First-principles data

isolated neutral Mg–Re atom pair, lowest unrestricted SCF solution located
functional: scalar-relativistic r2SCAN
net number of unpaired electrons at 1.2 Å: 1
net number of unpaired electrons at 1.3 Å: 1
net number of unpaired electrons at 1.4 Å: 3
net number of unpaired electrons at 1.5 Å: 3
net number of unpaired electrons at 1.6 Å: 3
net number of unpaired electrons at 2.2 Å: 5

otherwise clean Si(001)-2×1 with one Ga atom replacing the atom at the nearest equivalent top site not bonded to the site, reaction H* + H* → H2(g) (recombinative desorption) at neighbouring atoms of two dimers in one row (Si-H and Si-H), 2.36 nm² simulation cell
functional: RPBE//r2SCAN+rVV10
remark: not checked against measurements; a bare dimer is flat rather than buckled in some state; includes a rearrangement after desorption
E_des of the gaseous product: -0.55 eV